Computed values

Within PBEsol on HSE06 geometries, Fe_i in sapphire (Al2O3) (charge +3, spin 1/2, about Ci symmetry, nucleus: Al with 6 O at 1.80 to 2.10 Å, 2.85 Å from the atom with the most spin, mean of 2 alike, the lower in isotropic coupling's size of 2 such) is found to have a ²⁷Al nuclear quadrupole coupling constant (NQCC) of -2.87 MHz and a ∫(ρ↑ − ρ↓) dV over the atom's Voronoi cell of 0.001 electrons.
Within HSE06, Cl_N in AlN (charge +1, spin 1/2, about Cs symmetry, nucleus: Al with 4 N at 1.87 to 1.90 Å, 3.32 Å from the atom with the most spin) is found to have a ²⁷Al nuclear quadrupole coupling constant (NQCC) of -1.87 MHz, a η_EFG of 0.78, a ∫(ρ↑ − ρ↓) dV over the atom's Voronoi cell of 0.011 electrons, a net s-electron spin within the atom's projector augmented-wave sphere of 0.004 electrons, a Np↑ − Np↓ in the atom's PAW sphere of 0.003 electrons and a d-projected spin magnetization within the atom's PAW sphere of 0.001 electrons.